{"formula": "non-crystalline In–Ga–Zn oxide with [In]:[Ga]:[Zn] = 2:1:2", "case": "O atom (of a hydroxyl; neighbours Ga at 2.00 Å (which has 5 O), In at 2.13 Å (5 O), In at 2.47 Å (5 O); H at 1.000 Å; 1.0 Å from the defect) at interstitial H (charge +1; as a hydroxyl; nearest metals Zn at 2.5 Å, Ga at 2.5 Å, Zn at 2.5 Å, In at 2.7 Å and In at 2.7 Å), smeared by 1 eV, energy axis anchored to the peak position measured for ZnO", "xc": "r2SCAN with a full core hole", "remark": "not checked against measurements; a learned potential made the glass; includes a lasting rearrangement of the glass", "absolute height of the 1st of 2 peaks in the oxygen K-edge absorption spectrum [Mb]": 0.73, "O K-edge XANES peak height (absolute cross section, 2nd of 2 peaks) [Mb]": 1.31}
{"formula": "reduced-density amorphous InGaZnO4 (ρ = 5.24 g cm⁻³)", "case": "O atom (neighbours Ga at 1.83 Å (which has 4 O), Zn at 1.90 Å (3 O), In at 2.08 Å (6 O); 2.93 Å from the defect) at an O vacancy (charge 0; the missing O was bonded to 2 Ga and 2 Zn; nearest metals Ga at 1.5 Å, Ga at 1.6 Å, Zn at 2.5 Å, Zn at 3.3 Å and Zn at 3.6 Å), smeared by 1 eV, energy axis anchored to the peak position measured for ZnO", "xc": "r2SCAN with half a core hole", "remark": "not checked against measurements; a learned potential made the glass", "absolute height of the 1st of 3 peaks in the oxygen K-edge absorption spectrum [Mb]": 0.80, "O K-edge XANES peak height (absolute cross section, 2nd of 3 peaks) [Mb]": 1.20, "oxygen K-edge X-ray absorption cross section at peak 3 of 3 [Mb]": 0.86}
{"formula": "amorphous Ga-Zn oxide (Ga:Zn = 1:2)", "case": "O atom (neighbours Ga at 1.88 Å (which has 4 O), Zn at 1.92 Å (4 O), Zn at 2.05 Å (4 O), Zn at 2.18 Å (5 O)), defect-free, quenched sample 1, 1 eV broadening, energy scale calibrated to ZnO's measured peak", "xc": "LAK with a full core hole on r2SCAN geometries", "remark": "not checked against measurements; a learned potential made the glass", "absolute height of the 1st of 2 peaks in the oxygen K-edge absorption spectrum [Mb]": 0.81, "O K-edge XANES peak height (absolute cross section, 2nd of 2 peaks) [Mb]": 0.97}
{"formula": "a-In-Zn-O (cation ratio In:Zn = 2:1)", "case": "O atom (neighbours Zn at 2.00 Å (which has 4 O), In at 2.19 Å (6 O), In at 2.27 Å (6 O), In at 2.28 Å (6 O)), defect-free, melt-quenched sample 6, broadened by 1 eV, energy scale aligned to the experimental peak of ZnO", "xc": "r2SCAN with a full core hole", "remark": "not checked against measurements; a learned potential made the glass", "absolute height of the 1st of 2 peaks in the oxygen K-edge absorption spectrum [Mb]": 1.15, "O K-edge XANES peak height (absolute cross section, 2nd of 2 peaks) [Mb]": 0.95}
{"formula": "non-crystalline In–Ga–Zn oxide with [In]:[Ga]:[Zn] = 2:1:3", "case": "O atom (neighbours Zn at 1.98 Å (which has 4 O), Zn at 1.98 Å (4 O), Zn at 2.09 Å (4 O), In at 2.10 Å (5 O); 2.54 Å from the defect) at an O vacancy (charge +2; the missing O was bonded to 1 In, 1 Ga and 2 Zn; nearest metals Zn at 2.1 Å, Zn at 2.3 Å, In at 2.4 Å, Ga at 2.4 Å and Zn at 3.3 Å), smeared by 1 eV, energy axis anchored to the peak position measured for ZnO", "xc": "LAK with a full core hole on r2SCAN geometries", "remark": "not checked against measurements; a learned potential made the glass", "absolute height of the 1st of 4 peaks in the oxygen K-edge absorption spectrum [Mb]": 0.93, "O K-edge XANES peak height (absolute cross section, 2nd of 4 peaks) [Mb]": 1.01, "oxygen K-edge X-ray absorption cross section at peak 3 of 4 [Mb]": 0.81, "peak absorption cross section σ_peak at the oxygen K edge (4th peak out of 4) [Mb]": 0.46}
{"formula": "amorphous In-Ga-Zn oxide (In:Ga:Zn = 1:1:2)", "case": "O atom (neighbours Ga at 1.85 Å (which has 4 O), Ga at 1.87 Å (4 O), Zn at 1.89 Å (4 O); 3.71 Å from the defect) at an O vacancy (charge 0; the missing O was bonded to 2 Ga and 1 Zn; nearest metals Zn at 1.5 Å, Ga at 1.8 Å, Ga at 2.1 Å, Zn at 3.1 Å and Zn at 3.3 Å), 1 eV broadening, energy scale calibrated to ZnO's measured peak", "xc": "LAK with a full core hole on r2SCAN geometries", "remark": "not checked against measurements; a learned potential made the glass; includes a lasting rearrangement of the glass", "absolute height of the 1st of 3 peaks in the oxygen K-edge absorption spectrum [Mb]": 1.10, "O K-edge XANES peak height (absolute cross section, 2nd of 3 peaks) [Mb]": 1.20, "oxygen K-edge X-ray absorption cross section at peak 3 of 3 [Mb]": 0.45}
{"formula": "non-crystalline In–Ga–Zn oxide with [In]:[Ga]:[Zn] = 1:4:1", "case": "O atom (neighbours Ga at 1.83 Å (which has 4 O), Ga at 1.87 Å (5 O), Ga at 2.26 Å (6 O)), defect-free, melt-quenched sample 8, broadened by 1 eV, energy scale aligned to the experimental peak of ZnO", "xc": "LAK with a full core hole on r2SCAN geometries", "remark": "not checked against measurements; a learned potential made the glass", "absolute height of the 1st of 3 peaks in the oxygen K-edge absorption spectrum [Mb]": 1.49, "O K-edge XANES peak height (absolute cross section, 2nd of 3 peaks) [Mb]": 0.56, "oxygen K-edge X-ray absorption cross section at peak 3 of 3 [Mb]": 0.39}
{"formula": "non-crystalline In–Ga–Zn oxide with [In]:[Ga]:[Zn] = 4:1:1", "case": "O atom (neighbours In at 2.08 Å (which has 6 O), In at 2.08 Å (6 O), In at 2.13 Å (5 O)), defect-free, melt-quenched sample 5, broadened by 1 eV, energy scale aligned to the experimental peak of ZnO", "xc": "r2SCAN with a full core hole", "remark": "not checked against measurements; a learned potential made the glass", "absolute height of the 1st of 2 peaks in the oxygen K-edge absorption spectrum [Mb]": 1.10, "O K-edge XANES peak height (absolute cross section, 2nd of 2 peaks) [Mb]": 0.83}
{"formula": "non-crystalline In–Ga–Zn oxide with [In]:[Ga]:[Zn] = 5:1:6", "case": "O atom (neighbours Zn at 2.00 Å (which has 4 O), Zn at 2.03 Å (4 O), In at 2.18 Å (6 O), In at 2.40 Å (6 O)), defect-free, melt-quenched sample 6, broadened by 1 eV, energy scale aligned to the experimental peak of ZnO", "xc": "LAK with a full core hole on r2SCAN geometries", "remark": "not checked against measurements; a learned potential made the glass", "absolute height of the 1st of 3 peaks in the oxygen K-edge absorption spectrum [Mb]": 1.27, "O K-edge XANES peak height (absolute cross section, 2nd of 3 peaks) [Mb]": 0.71, "oxygen K-edge X-ray absorption cross section at peak 3 of 3 [Mb]": 0.36}
{"formula": "amorphous In-Ga oxide (In:Ga = 2:1)", "case": "O atom (neighbours Ga at 1.81 Å (which has 4 O), In at 2.13 Å (5 O), In at 2.15 Å (7 O); 2.25 Å from the defect) at an O vacancy (charge +2; the missing O was bonded to 2 In and 2 Ga; nearest metals Ga at 2.2 Å, In at 2.6 Å, In at 2.7 Å, Ga at 2.7 Å and Ga at 3.4 Å), 1 eV broadening, energy scale calibrated to ZnO's measured peak", "xc": "r2SCAN with half a core hole", "remark": "not checked against measurements; a learned potential made the glass", "absolute height of the 1st of 3 peaks in the oxygen K-edge absorption spectrum [Mb]": 1.08, "O K-edge XANES peak height (absolute cross section, 2nd of 3 peaks) [Mb]": 0.86, "oxygen K-edge X-ray absorption cross section at peak 3 of 3 [Mb]": 0.78}
{"formula": "non-crystalline In–Ga–Zn oxide with [In]:[Ga]:[Zn] = 1:3:2", "case": "O atom (neighbours Ga at 1.87 Å (which has 4 O), Ga at 1.95 Å (5 O), Zn at 1.96 Å (4 O)), defect-free, melt-quenched sample 6, broadened by 1 eV, energy scale aligned to the experimental peak of ZnO", "xc": "LAK with a full core hole on r2SCAN geometries", "remark": "not checked against measurements; a learned potential made the glass", "absolute height of the 1st of 3 peaks in the oxygen K-edge absorption spectrum [Mb]": 1.15, "O K-edge XANES peak height (absolute cross section, 2nd of 3 peaks) [Mb]": 1.00, "oxygen K-edge X-ray absorption cross section at peak 3 of 3 [Mb]": 0.69}
{"formula": "amorphous In-Ga-Zn oxide (In:Ga:Zn = 10:1:1)", "case": "mean spectrum of 56 random O atoms, defect-free, 1 eV broadening, energy scale calibrated to ZnO's measured peak", "xc": "r2SCAN with a full core hole", "remark": "not checked against measurements; a learned potential made the glass", "absolute height of the 1st of 2 peaks in the oxygen K-edge absorption spectrum [Mb]": 0.93, "O K-edge XANES peak height (absolute cross section, 2nd of 2 peaks) [Mb]": 0.71}
{"formula": "amorphous Ga-Zn oxide (Ga:Zn = 1:5)", "case": "O atom (neighbours Zn at 1.87 Å (which has 4 O), Zn at 1.91 Å (4 O), Zn at 1.93 Å (4 O)), defect-free, quenched sample 2, 1 eV broadening, energy scale calibrated to ZnO's measured peak", "xc": "r2SCAN with a full core hole", "remark": "not checked against measurements; a learned potential made the glass", "absolute height of the 1st of 3 peaks in the oxygen K-edge absorption spectrum [Mb]": 0.77, "O K-edge XANES peak height (absolute cross section, 2nd of 3 peaks) [Mb]": 1.09, "oxygen K-edge X-ray absorption cross section at peak 3 of 3 [Mb]": 0.47}
{"formula": "a-In-Zn-O (cation ratio In:Zn = 1:5)", "case": "O atom (neighbours Zn at 1.98 Å (which has 4 O), Zn at 2.05 Å (4 O), Zn at 2.05 Å (4 O), In at 2.22 Å (5 O); 2.46 Å from the defect) at an O vacancy (charge +2; the missing O was bonded to 1 In and 3 Zn; nearest metals Zn at 2.2 Å, In at 2.3 Å, Zn at 2.3 Å, Zn at 2.5 Å and Zn at 3.3 Å), smeared by 1 eV, energy axis anchored to the peak position measured for ZnO", "xc": "r2SCAN with a full core hole", "remark": "not checked against measurements; a learned potential made the glass", "O K-edge peak absorption cross section (single peak) [Mb]": 1.20}
{"formula": "a-In-Ga-O (cation ratio In:Ga = 1:2)", "case": "O atom (neighbours Ga at 1.91 Å (which has 4 O), Ga at 1.91 Å (5 O), In at 2.12 Å (6 O), In at 2.58 Å (6 O)), defect-free, melt-quenched sample 4, broadened by 1 eV, energy scale aligned to the experimental peak of ZnO", "xc": "r2SCAN with half a core hole", "remark": "not checked against measurements; a learned potential made the glass", "absolute height of the 1st of 3 peaks in the oxygen K-edge absorption spectrum [Mb]": 0.96, "O K-edge XANES peak height (absolute cross section, 2nd of 3 peaks) [Mb]": 1.16, "oxygen K-edge X-ray absorption cross section at peak 3 of 3 [Mb]": 1.07}
{"formula": "amorphous In-Zn oxide (In:Zn = 5:1)", "case": "O atom (neighbours In at 2.14 Å (which has 5 O), In at 2.14 Å (6 O), In at 2.23 Å (6 O), In at 2.30 Å (6 O)), defect-free, quenched sample 6, 1 eV broadening, energy scale calibrated to ZnO's measured peak", "xc": "r2SCAN with half a core hole", "remark": "not checked against measurements; a learned potential made the glass", "absolute height of the 1st of 2 peaks in the oxygen K-edge absorption spectrum [Mb]": 1.21, "O K-edge XANES peak height (absolute cross section, 2nd of 2 peaks) [Mb]": 1.02}
{"formula": "a-In-Ga-O (cation ratio In:Ga = 3:1)", "case": "O atom (neighbours In at 2.03 Å (which has 4 O), In at 2.11 Å (5 O), In at 2.13 Å (6 O); 3.08 Å from the defect) at an O vacancy (charge +2; the missing O was bonded to 2 In and 1 Ga; nearest metals Ga at 2.0 Å, In at 2.5 Å, In at 3.0 Å, In at 3.2 Å and Ga at 3.4 Å), smeared by 1 eV, energy axis anchored to the peak position measured for ZnO", "xc": "LAK with a full core hole on r2SCAN geometries", "remark": "not checked against measurements; a learned potential made the glass; includes a lasting rearrangement of the glass", "absolute height of the 1st of 4 peaks in the oxygen K-edge absorption spectrum [Mb]": 0.70, "O K-edge XANES peak height (absolute cross section, 2nd of 4 peaks) [Mb]": 0.78, "oxygen K-edge X-ray absorption cross section at peak 3 of 4 [Mb]": 0.76, "peak absorption cross section σ_peak at the oxygen K edge (4th peak out of 4) [Mb]": 0.36}
{"formula": "a-In-Zn-O (cation ratio In:Zn = 1:3)", "case": "O atom (neighbours Zn at 1.99 Å (which has 4 O), Zn at 2.00 Å (4 O), Zn at 2.06 Å (4 O), In at 2.20 Å (4 O); 2.74 Å from the defect) at an O vacancy (charge +2; the missing O was bonded to 1 In and 3 Zn; nearest metals Zn at 2.3 Å, Zn at 2.3 Å, Zn at 2.5 Å, In at 2.5 Å and Zn at 3.1 Å), smeared by 1 eV, energy axis anchored to the peak position measured for ZnO", "xc": "r2SCAN with half a core hole", "remark": "not checked against measurements; a learned potential made the glass; includes a lasting rearrangement of the glass", "absolute height of the 1st of 3 peaks in the oxygen K-edge absorption spectrum [Mb]": 1.09, "O K-edge XANES peak height (absolute cross section, 2nd of 3 peaks) [Mb]": 0.88, "oxygen K-edge X-ray absorption cross section at peak 3 of 3 [Mb]": 0.71}
{"formula": "non-crystalline In–Ga–Zn oxide with [In]:[Ga]:[Zn] = 3:2:1", "case": "O atom (neighbours In at 2.09 Å (which has 5 O), In at 2.09 Å (5 O), Zn at 2.17 Å (5 O), In at 2.39 Å (7 O)), defect-free, melt-quenched sample 6, broadened by 1 eV, energy scale aligned to the experimental peak of ZnO", "xc": "r2SCAN with half a core hole", "remark": "not checked against measurements; a learned potential made the glass", "absolute height of the 1st of 5 peaks in the oxygen K-edge absorption spectrum [Mb]": 1.12, "O K-edge XANES peak height (absolute cross section, 2nd of 5 peaks) [Mb]": 1.01, "oxygen K-edge X-ray absorption cross section at peak 3 of 5 [Mb]": 0.62, "peak absorption cross section σ_peak at the oxygen K edge (4th peak out of 5) [Mb]": 0.63, "peak absorption cross section σ_peak at the oxygen K edge (5th peak out of 5) [Mb]": 0.52}
{"formula": "a-In-Ga-O (cation ratio In:Ga = 1:5)", "case": "O atom (neighbours Ga at 1.84 Å (which has 4 O), Ga at 1.90 Å (5 O), Ga at 1.98 Å (6 O)), defect-free, melt-quenched sample 1, broadened by 1 eV, energy scale aligned to the experimental peak of ZnO", "xc": "r2SCAN with a full core hole", "remark": "not checked against measurements; a learned potential made the glass", "absolute height of the 1st of 3 peaks in the oxygen K-edge absorption spectrum [Mb]": 0.96, "O K-edge XANES peak height (absolute cross section, 2nd of 3 peaks) [Mb]": 0.79, "oxygen K-edge X-ray absorption cross section at peak 3 of 3 [Mb]": 0.81}
{"formula": "non-crystalline In–Ga–Zn oxide with [In]:[Ga]:[Zn] = 2:1:1", "case": "O atom (neighbours Ga at 1.86 Å (which has 4 O), In at 2.25 Å (4 O), Zn at 2.25 Å (4 O), In at 2.29 Å (6 O); 2.45 Å from the defect) at an O vacancy (charge 0; the missing O was bonded to 1 In, 1 Ga and 1 Zn; nearest metals Ga at 1.5 Å, In at 1.7 Å, Zn at 2.0 Å, Ga at 3.1 Å and Zn at 3.5 Å), smeared by 1 eV, energy axis anchored to the peak position measured for ZnO", "xc": "r2SCAN with a full core hole", "remark": "not checked against measurements; a learned potential made the glass", "absolute height of the 1st of 2 peaks in the oxygen K-edge absorption spectrum [Mb]": 1.20, "O K-edge XANES peak height (absolute cross section, 2nd of 2 peaks) [Mb]": 0.96}
{"formula": "amorphous Ga-Zn oxide (Ga:Zn = 5:1)", "case": "O atom (neighbours Ga at 1.84 Å (which has 4 O), Ga at 2.01 Å (4 O), Zn at 2.05 Å (5 O), Ga at 2.23 Å (5 O); 2.58 Å from the defect) at an O vacancy (charge +2; the missing O was bonded to 3 Ga; nearest metals Ga at 2.1 Å, Ga at 2.6 Å, Ga at 2.7 Å, Ga at 2.9 Å and Ga at 3.8 Å), 1 eV broadening, energy scale calibrated to ZnO's measured peak", "xc": "r2SCAN with a full core hole", "remark": "not checked against measurements; a learned potential made the glass; includes a lasting rearrangement of the glass", "absolute height of the 1st of 2 peaks in the oxygen K-edge absorption spectrum [Mb]": 1.06, "O K-edge XANES peak height (absolute cross section, 2nd of 2 peaks) [Mb]": 0.87}
{"formula": "a-In-Zn-O (cation ratio In:Zn = 1:2)", "case": "O atom (neighbours Zn at 1.92 Å (which has 4 O), Zn at 1.94 Å (3 O), Zn at 2.05 Å (4 O), In at 2.14 Å (6 O); 2.52 Å from the defect) at an O vacancy (charge 0; the missing O was bonded to 2 In and 2 Zn; nearest metals Zn at 1.7 Å, In at 1.8 Å, In at 2.1 Å, Zn at 2.9 Å and Zn at 3.5 Å), smeared by 1 eV, energy axis anchored to the peak position measured for ZnO", "xc": "r2SCAN with a full core hole", "remark": "not checked against measurements; a learned potential made the glass; it may ionize in a larger cell", "absolute height of the 1st of 4 peaks in the oxygen K-edge absorption spectrum [Mb]": 0.93, "O K-edge XANES peak height (absolute cross section, 2nd of 4 peaks) [Mb]": 0.98, "oxygen K-edge X-ray absorption cross section at peak 3 of 4 [Mb]": 0.86, "peak absorption cross section σ_peak at the oxygen K edge (4th peak out of 4) [Mb]": 0.45}
{"formula": "non-crystalline In–Ga–Zn oxide with [In]:[Ga]:[Zn] = 1:2:1", "case": "mean spectrum of 8 random O atoms, defect-free, melt-quenched sample 6, broadened by 1 eV, energy scale aligned to the experimental peak of ZnO", "xc": "r2SCAN with half a core hole", "remark": "not checked against measurements; a learned potential made the glass", "O K-edge peak absorption cross section (single peak) [Mb]": 0.98}
{"formula": "non-crystalline In–Ga–Zn oxide with [In]:[Ga]:[Zn] = 1:3:6", "case": "O atom (of a hydroxyl; neighbours Zn at 1.96 Å (which has 4 O), In at 2.03 Å (4 O); H at 0.993 Å; 0.99 Å from the defect) at interstitial H (charge +1; as a hydroxyl; nearest metals Zn at 2.5 Å, Ga at 2.7 Å, In at 2.8 Å, Zn at 3.0 Å and Zn at 3.1 Å), smeared by 1 eV, energy axis anchored to the peak position measured for ZnO", "xc": "LAK with a full core hole on r2SCAN geometries", "remark": "not checked against measurements; a learned potential made the glass", "absolute height of the 1st of 2 peaks in the oxygen K-edge absorption spectrum [Mb]": 1.21, "O K-edge XANES peak height (absolute cross section, 2nd of 2 peaks) [Mb]": 0.49}
{"formula": "non-crystalline In–Ga–Zn oxide with [In]:[Ga]:[Zn] = 5:1:3", "case": "O atom (neighbours Ga at 1.88 Å (which has 4 O), Zn at 2.06 Å (4 O), Zn at 2.12 Å (5 O), In at 2.25 Å (6 O)), defect-free, melt-quenched sample 6, broadened by 1 eV, energy scale aligned to the experimental peak of ZnO", "xc": "r2SCAN with half a core hole", "remark": "not checked against measurements; a learned potential made the glass", "absolute height of the 1st of 3 peaks in the oxygen K-edge absorption spectrum [Mb]": 1.13, "O K-edge XANES peak height (absolute cross section, 2nd of 3 peaks) [Mb]": 1.07, "oxygen K-edge X-ray absorption cross section at peak 3 of 3 [Mb]": 1.04}